DFT results

PtSbSe (space group P213), In substituting for Sb, 1 in 16 by PET-OMAD-S (machine-learned potential) -> substitution energy E_sub -0.6 eV
nickel orthovanadate (space group Cmce), iridium-for-vanadium substitution (Ir(V)), 1 in every 4 substituted by DFT (PBEsol) -> substitution energy E_sub 7.4 eV
Tl2CSe3 (space group C2/c) by PET-OMat-S (machine-learned potential) (remark: doubtful: it relaxed to a cell whose proportions differ from the given one's by over 8%) -> V/N 31 Å3/atom
NaSrAs(110) slab (space group F-43m), 7.6 Å thick layer by SOGGA -> IP 3.6 eV
Y2Ga3Al3(10-11) slab (space group R-3m), 10.4 Å thick layer by r²SCAN+rVV10 (remark: doubtful: it includes the strain energy of another functional's geometry) -> specific surface energy 1.2 J/m2
molybdenum tetrabromide (space group C2/m) by DFT-LDA (remark: doubtful: the moment doesn't fit the electron count, so bands are partly filled on this k-mesh) -> maximum atom-resolved spin moment 0.148 Bohr magnetons
chromium antimony triselenide (space group Pnma), nickel-for-chromium substitution (Ni(Cr)), 1 in every 8 substituted by DFT (PBEsol) -> net spin magnetisation per cell 19.99 Bohr magnetons, maximum atom-resolved spin moment 2.851 Bohr magnetons
BeZn3SeTe3(010) slab (space group Cm), 6.2 Å thick layer by vdW-DF3-opt1 -> computed direct gap E_g,dir 2.040 eV
InGa2P2Sb (space group Cm), neutral vacant gallium site (Va(Ga)) (next to 2 P and 2 Sb), 36 atoms per supercell by r2SCAN meta-GGA -> mean outward relaxation of the nearest neighbours around the defect -0.247 Å, greatest distance moved by any host atom 0.442 Å
ZrOTe (space group P4/nmm), I substituting for Te, 1 in 8 by rVV10 (remark: doubtful) -> net spin magnetisation per cell 0.105 Bohr magnetons, maximum atom-resolved spin moment 0.016 Bohr magnetons
LuCuAl (space group P31m) by r²SCAN+SOC -> average DOS within approximately ±0.4 eV of the Fermi level 0.460 states/eV per atom
La2PtSn2 (space group C2/m) by r2SCAN meta-GGA -> E_form -1.1 eV/atom